rhombohedral ZrHf4N5 in R-3m, point defect V_N[0] (site 3 of 3), 30-atom simulation cell, with respect to the elemental phases by DFT (PBE) → energy of formation 3.14 eV
monoclinic SnZrSe4 in C2/m, point defect V_Zr[0], 36-atom simulation cell, with respect to the elemental phases by r2SCAN+rVV10 (remark: doubtful: it includes the strain energy of another functional's geometry) → energy of formation 8.17 eV
monoclinic Nb2ZrHfO8 in Pm, point defect V_O[0] (next to 3 Nb and 1 Zr), 24-atom simulation cell, with respect to the elemental phases by DFT-LDA (remark: doubtful: it includes the strain energy of another functional's geometry) → energy of formation 5.96 eV
tetragonal Rb2BrI in P4/mmm, point defect V_Rb[0] (next to 4 Br and 2 I), 32-atom simulation cell, with respect to the elemental phases by DFT (PBEsol) → energy of formation 4.57 eV
hexagonal Re7B3 in P6_3mc, point defect V_Re[0] (site 3 of 3), 40-atom supercell, Re-rich conditions by r2SCAN meta-GGA → energy of formation 2.04 eV
hexagonal WSiC2 in P6_3mc, point defect Si_C[0] (3-fold site), 32-atom simulation cell, with respect to the elemental phases by MACE-MPA-0 (machine-learned potential) → energy of formation 2.27 eV
InGa3As4 in Amm2, neutral Ga vacancy (site 2 of 2), 32-atom cell, from the pure elements by DFT (PBE) → energy of formation 3.16 eV
hexagonal LiO in P-62m, point defect V_Li[0] (site 1 of 2), 36-atom supercell, Li-rich conditions by DFT (PBEsol) → energy of formation 3.27 eV
Li2AgIn2 in R3m, neutral Li-on-In antisite (next to 4 Ag, 3 In and 7 Li), 35-atom cell, from the pure elements by r2SCAN meta-GGA → energy of formation -0.21 eV
RbAgF3 in Pm-3m, neutral F vacancy, 35-atom cell, from the pure elements by PET-MAD-S 1.6 (machine-learned potential) → energy of formation 2.32 eV
orthorhombic VScB4 in Pmmm, point defect Vac_B[0] (site 2 of 2), 24-atom simulation cell, with respect to the elemental phases by revPBE (remark: doubtful: it includes the strain energy of another functional's geometry) → energy of formation 2.95 eV
GeSi2 in C2/m, neutral Ge vacancy, 36-atom cell, Ge-rich by DFT (PBE) → energy of formation 3.30 eV
monoclinic Ti2ZrHfO8 in P2, point defect Hf_Ti[0] (site 1 of 2), 36-atom simulation cell, with respect to the elemental phases by DFT (PBE) (remark: doubtful) → energy of formation -1.14 eV
triclinic Ga8Se7S in P1, point defect H_i[0], 32-atom simulation cell, with respect to the elemental phases by PET-MAD-S 1.6 (machine-learned potential) (remark: doubtful: it includes the strain energy of another functional's geometry) → energy of formation 1.19 eV
tetragonal AlAs in I-4m2, point defect Al_i[0], (001) biaxial strain ε = -1%, 32-atom cell, Al-rich limit by DFT-LDA (remark: doubtful: it includes the strain energy of another functional's geometry) → energy of formation 3.38 eV
scheelite SrWO4 in I41/a, neutral O vacancy, 24-atom cell, from the pure elements by DFT (PBE) (remark: doubtful: it includes the strain energy of another functional's geometry) → energy of formation 5.51 eV
hexagonal La2O3 in P-3m1, point defect V_O[0] (4-fold site), 30-atom supercell, O-rich conditions by DFT (PBE) (remark: doubtful: it includes the strain energy of another functional's geometry) → energy of formation 6.37 eV
tetragonal Al3AuLa in I4mm, point defect V_Au[0], 25-atom simulation cell, with respect to the elemental phases by PET-OMAD-S (machine-learned potential) → energy of formation 2.25 eV
rutile ZnF2, point defect O_i[0], 24-atom supercell, Zn-rich conditions by r2SCAN meta-GGA (remark: doubtful: it includes the strain energy of another functional's geometry) → energy of formation 3.00 eV
cotunnite-type CaH2 in Pnma, point defect O_i[0], 48-atom supercell, H-rich conditions by SevenNet-l3i5 (machine-learned potential) → energy of formation -3.42 eV
monoclinic CdMg4Se5 in Cm, point defect V_Se[0] (site 1 of 5), 30-atom simulation cell, with respect to the elemental phases by PBE+D3(BJ) (remark: doubtful: it includes the strain energy of another functional's geometry) → energy of formation 3.50 eV
orthorhombic SnGe3O8 in Cmmm, point defect H_i[0], 24-atom simulation cell, with respect to the elemental phases by MACE-MPA-0 (machine-learned potential) → energy of formation 0.33 eV
GeSi7 in P3m1, neutral Si vacancy (site 3 of 7), 32-atom cell, Ge-rich by PET-OMat-S (machine-learned potential) (remark: doubtful: the cell, or its vacuum, may be too small for this result) → energy of formation 2.85 eV
orthorhombic TaTiSi2 in Immm, point defect Ta_Ti[0], (010) biaxial strain ε = +1% (indexed on the ordered crystal's axes), 32 atoms per cell, elemental reference states by DFT (PBEsol) (remark: doubtful: it includes the strain energy of another functional's geometry) → energy of formation 0.66 eV
Ba3HfPb2O9 in P4/mmm, neutral Hf-on-Ba antisite (site 2 of 2), 30-atom cell, from the pure elements by MACE-MPA-0 (machine-learned potential) → energy of formation 2.90 eV
monoclinic Al3GaO6 in Pm, point defect H_i[0], 30-atom simulation cell, with respect to the elemental phases by DFT (PBEsol) → energy of formation 2.71 eV
orthorhombic TiWSi2 in Pmm2, point defect V_W[0], 32-atom simulation cell, with respect to the elemental phases by PET-OMat-S (machine-learned potential) → energy of formation 1.38 eV
rhombohedral TiBi2PbO6 in R3, point defect Li_i[0], 30-atom simulation cell, with respect to the elemental phases by PET-OMat-S (machine-learned potential) → energy of formation -1.05 eV
monoclinic ZnHgSeSO8 in Pm, point defect V_O[0] (site 6 of 6), 24-atom simulation cell, with respect to the elemental phases by DFT-LDA (remark: doubtful: it includes the strain energy of another functional's geometry) → energy of formation 1.06 eV
orthorhombic GeSi3 in Pmm2, point defect Si_i[0], in-plane biaxial strain of +1%, (100) orientation (pseudocubic {110}), 32-atom simulation cell, Si-rich growth conditions by r2SCAN meta-GGA (remark: doubtful: it includes the strain energy of another functional's geometry) → energy of formation 4.39 eV
hexagonal Y2O3 in P-3m1, point defect Y_i[0], 30-atom supercell, Y-rich conditions by DFT (PBEsol) → energy of formation 5.40 eV
willemite-II Si3N4, point defect V_N[0], 28-atom supercell, Si-rich conditions by rSCAN (remark: doubtful: it includes the strain energy of another functional's geometry) → energy of formation 3.85 eV